crystal, symmetry, theory, remark, total magnetic moment per atom [μB per atom]
Ga3Ni5Ba, No. 123, r²SCAN, -, 0.00
TlInB2O6, No. 155, HSE, -, 0.00
TeSO5, P212121, r²SCAN+rVV10, -, 0.00
ScTi3Sn7SbO16, P21, r²SCAN, -, 0.00
Bi29In31O, No. 8, r²SCAN+rVV10, -, 0.00
ordered Ba0.5Sr0.5Ca2Ru4Si4, No. 111, r²SCAN, -, 0.00
Al4SnTe4, I-4, r²SCAN+rVV10, -, 0.00
BSe, No. 164, HSE, -, 0.00
In4GeS3, No. 139, r²SCAN, -, 0.00
FrGeCl3, Pm-3m, r²SCAN+rVV10, -, 0.00
BeW4B4, No. 12, r²SCAN, -, 0.00
ScHo3S6, No. 206, r²SCAN, 4f moments left out, 0.00
BaGeSi3O9, No. 188, r²SCAN, -, 0.00
Fe2NiCuSr8Ge4O24, No. 99, r²SCAN, the magnetic order is undecided, 0.00
Sc7HfV7O32C, No. 42, HSE, -, 0.00
TaSbO5, No. 5, HSE, -, 0.00
Al3CuHfSc, No. 160, r²SCAN, the magnetic order is undecided, 0.16
stibnite-type BiSbSe3, -, optB86b-vdW, -, 0.00
Ca15Ge8SiO32, P1, r²SCAN, -, 0.00
Ni2NaO4, No. 166, r²SCAN+U, -, 0.00
TaGaF6, No. 206, r²SCAN, -, 0.00
Sn5Se9, No. 166, r²SCAN+rVV10, -, 0.00
Zn12Co4Fe9, No. 139, r²SCAN, -, 1.31
La4Ge4O5N6, No. 198, GGA-PBEsol, -, 0.00